Calculated properties

| Formula | Space group | Case | Theory | Remark | Result |
|---|---|---|---|---|---|
| O (interstitial) at the (110) NiAl // (0001) Ru coincidence interface | - | 0.93 nm² of interface per solute atom, supercell with 8:15 surface cells, rotation angle 30°, in-plane strains in Ru of -0.2% and -2.2% | PBEsol | the same calculation in r2SCAN missed its lab check; an idealized interface, with no sites tried inside the Ru; the conductor would break within itself first | solute-induced change in the work of separation per solute atom in the Rice-Wang model, solute on the Ru side after fracture (negative = embrittling) -1.81 eV |
| bare TiN(100) | - | Si atom (bonded to 3 C and Cl) of intact adsorbed SiMe3Cl, coverage 0.86 per nm² | r2SCAN+rVV10 | at best metastable, as a reacted form is lower | r(Si-C) 1.86 Å; r(Si-Cl) 2.11 Å; height along the surface normal, measured from the adsorbate-free slab's topmost heavy atom 3.7 Å |
| the reaction SiH3SiH* → SiH3* + SiH* on Si-terminated C49-TiSi2(021) (axes a < c < b) | - | - | r2SCAN+rVV10//rev-vdW-DF2 | not checked against measurements | reaction energy for separately adsorbed reactants and products -0.74 eV |
| [Ru(C₂O₄)(H₂O)₄]⁺ cation in water | - | octahedral, doublet, ligand bound by 2 carboxyl O; ligand, in any protonation state: oxalate | ωB97M-V/SMD//B3LYP-D4 with 12 explicit outer waters | - | total charge on the outer waters from IAO population analysis 0.54 e |
| thermal AB-cycle ALD of CoAl (A = Co(CH₂CHCH₂)(CO)₃, B = Al(CH₃)₃) on Al/Co-terminated CoAl(110) | - | doses: 10 Pa for 2 s then 100 Pa for 10 s, with 5 s purges | a mean-field microkinetic model on optB88-vdW//rev-vdW-DF2 (worse than guessing on published processes) | this model missed its lab check; growth from the precursor alone may be false; the model has no sink for the precursor's carbon, so any that stays limits growth; unlimited, CVD-like growth from an endless supply of gas, off the film's composition, with solid C favoured | net growth per cycle of aluminum at a deposition temperature of 200 °C 0.66 atoms/nm²; net growth per cycle of cobalt at a deposition temperature of 200 °C 2.1 atoms/nm²; net growth per cycle of aluminum at a deposition temperature of 300 °C 6.3 atoms/nm²; net growth per cycle of cobalt at a deposition temperature of 300 °C 2.2 atoms/nm² |
| amorphous In-Ga-Zn oxide (In:Ga:Zn = 3:2:1) | - | O atom (bonded to 3 In and 1 Ga; to 2 In and 1 Ga without the defect; 2.51 Å from the defect) at interstitial H (charge -1; as H on metal; nearest metals In at 1.9 Å, In at 2.0 Å, Ga at 2.8 Å, Ga at 3.0 Å and In at 3.5 Å) | r²SCAN | not checked against measurements; a learned potential made the glass; the structure isn't a minimum in HSE06; usually not the lowest form at this charge; without the cell's charged background, about 0.2 eV higher per unit of positive charge; with the core hole its sign may differ | O 1s XPS binding energy shift (initial-state approximation) referenced to the mean of all O sites in the defect-free film 0.22 eV; O 1s binding energy shift in the initial-state approximation, relative to the same atom without the defect 0.03 eV |
| bare Co(0001) slab | - | reaction [C2H3O2]* + MoO2Cl2 → Cl* + [C2H3O2]MoO2Cl* at a full inhibitor layer of acetic acid (bound by AcOH → C2H3O2* + ½ H2; 6.8 per nm²), lateral cell area: 1.47 nm² | r2SCAN+rVV10 | not checked against measurements | reaction energy from the separated reactants to the adsorbed products -0.50 eV |
| neutral Si atom interacting with a neutral Cl atom in vacuum | - | lowest electronic state found, classical scattering, repulsive part of the potential, Si projectile on a stationary Cl target, lab-frame energy | scalar-relativistic r2SCAN | not checked against measurements | nuclear stopping cross section per target atom at a projectile energy of 179 eV 279 eV Å²; nuclear stopping cross section per target atom at a projectile energy of 538 eV 444 eV Å²; nuclear stopping cross section per target atom at a projectile energy of 1792 eV 658 eV Å²; nuclear stopping cross section per target atom at a projectile energy of 5377 eV 822 eV Å² |
| 4H-SiC | P6₃mc | gold atom occupying a silicon lattice site, 4H, Si(h) site, neutral charge state, 3 unpaired electrons, directionally averaged | PBEsol (partly with r2SCAN force constants) + T-matrix and Boltzmann transport | the same calculation in r2SCAN missed its lab check; leaves out scattering by the defect's spin or reorientation; from a small supercell, whose images affect the defect strongly | lattice thermal conductivity at 300 K for a defect concentration of 1 × 10¹⁷ cm⁻³ 422 W/mK; κ_L at 300 K with 1 × 10¹⁸ defects/cm³ 397 W/mK; lattice heat conductivity for 1 × 10¹⁹ defects per cubic centimeter at 300 K 300 W/mK; κ_ph (T = 300 K, N_def = 1 × 10²⁰ cm⁻³) 130 W/mK |
| Br⁻ + IrO₂⁺ ion-pair channel of gas-phase IrO₂Br under electron impact | - | - | PBE0-D3(BJ)//ωB97X-D3(BJ) | not checked against measurements | thermochemical threshold E_th(0 K) 10.36 eV |
| gaseous Ta(SiH3)Cl3 | - | name: trichloro(silyl)tantalum | ωB97M-V//ωB97X-D3(BJ) | not checked against measurements | adiabatic ionization potential 7.19 eV |
| WC | P-6m2 | S randomly substituted for C, 11.8 defects per 100 lattice sites, i.e. 24% of the C sublattice, static lattice, directionally averaged | PBEsol + Kubo-Greenwood | not checked against measurements | residual (zero-temperature) resistivity 77.2 μΩ cm; concentration-normalised residual resistivity of the defects 6.6 μΩ cm per % of sites |
| Ru(0001), with a quarter layer of O in hcp hollows (2×2) | - | O atom (bonded to 3 Ru of the surface; one of 2 alike) of reacted RuO4 (split into O2Ru (on Ru) and 2 × O (on Ru)), coverage 0.99 per nm² | RPBE ΔSCF on r2SCAN+rVV10 geometries | not checked against measurements; other products may be lower | O 1s core-level shift (CLS) from O bound to Ru in gas-phase RuO₄ after conversion to the vacuum scale by adding the adsorbate-free surface's work function -4.04 eV |
| an adatom of O on free-standing monolayer 2H-WTe2 | - | - | HSE06 | the defect holds the carrier little better than the perfect sheet does; the same atoms are lower as another defect; such values missed their lab check | acceptor ionization energy (−1/0) 1.61 eV; (−1/0) level's depth below the conduction band minimum -0.08 eV; (0/-1) transition level referenced to vacuum -3.39 eV |
| splitting of surface-bound Mo(NH)Cl₄ into surface-bound Mo(NH)Cl₃ and one chlorine adatom on the (001) face of beta-Mo₂N terminated by molybdenum and nitrogen | - | - | harmonic transition-state theory on rev-vdW-DF2 | this method missed its lab check on barriers | log10 of the forward rate constant in s⁻¹ at 200 °C 10.7; log10 of the forward rate constant in s⁻¹ at 300 °C 11.2; log10 of the forward rate constant in s⁻¹ at 400 °C 11.4 |
| Al7BN8 | Cm | O on N's site, an ordered alloy, on the 2a site with 1 B + 3 Al neighbours at a mean 1.83 Å, with the pure elements as reservoirs | rev-vdW-DF2 with HSE06 band edges | a lower state may be missing; not checked against measurements | formation energy for E_F in the middle of the band gap -2.79 eV; defect charge state q (E_F at midgap) 1 e |
| WCl₆ adsorption on Si(100)-2×1 with a single Cl on each atom of every dimer | - | undissociated, 0.85 molecules/nm² | HSE06-D3//r2SCAN+rVV10 | not checked against measurements | electronic adsorption energy ΔE_ads, exothermic negative -0.46 eV |
| clean Si-terminated Ge(001)-(2×1) | - | reaction Ge2H6(g) → GeH3* + GeH3* (dissociative adsorption; the two halves go to facing atoms of two dimer rows) at whichever two nearby dimer atoms give the lowest path (bare Si and bare Si), 2.56 nm² slab cell | r2SCAN+rVV10 | this method missed its lab check on barriers; a state with two lone dangling bonds may have a lower, spin-polarized form | activation barrier relative to the adsorbed state 0.58 eV; transition-state energy relative to the separated reactants -0.11 eV; reverse activation energy 2.25 eV; maximum uphill energy along the reaction pathway, from any state to any later one 0.58 eV |
| amorphous In-Zn oxide (In:Zn = 1:3) | - | Zn atom (bonded to 5 O at 2.06 to 2.14 Å), defect-free, quenched sample 4 | LAK on r2SCAN geometries | such values missed their lab check; a learned potential made the glass | QCC C_Q for Zn-67 14.8 MHz |
| HfCl₄ on the (0001) face of β-Si₃N₄ with surface densities of 6.0 nm⁻² F and 6.0 nm⁻² NH | - | undissociated, 0.67 molecules/nm² | r2SCAN+rVV10 | not checked against measurements | electronic adsorption energy ΔE_ads, exothermic negative -0.66 eV |
| Si-terminated HfSi(210) slab with N(CH₃)₂ adsorbed (bulk axes b < c < a) | - | - | rev-vdW-DF2 | - | adsorbate net charge from Bader charge analysis -0.49 e; adsorption-induced work function change at a coverage of one adsorbate per 1.07 nm² -0.21 eV; highest harmonic vibrational frequency of the adsorbate 2992 cm⁻¹ |
| amorphous In-Zn oxide (In:Zn = 2:1) | - | O atom (bonded to 3 In and 1 Zn at 1.99 to 2.28 Å), defect-free, quenched sample 2 | r2SCAN with semicore states | such values missed their lab check; a learned potential made the glass | ¹⁷O quadrupole coupling constant (C_Q) -0.97 MHz |
| gas-phase reaction SiH2(CH3)2 → Si(CH3)2 + H2 | - | - | transition-state theory on CCSD(T)//PBE0-D3(BJ) with Lindemann falloff | the same calculation in ωB97M-V missed its lab check on main-group rates | log10(k_uni/s⁻¹) at 300 °C, 100 Pa N₂ buffer gas -11.8 |
| neutral P atom interacting with a neutral Ag atom in vacuum | - | different orbitals for different spins, lowest state found | scalar-relativistic MP2 | unlike r2SCAN's | number of spin-up minus spin-down electrons with the atoms 0.8 Å apart 0.00 |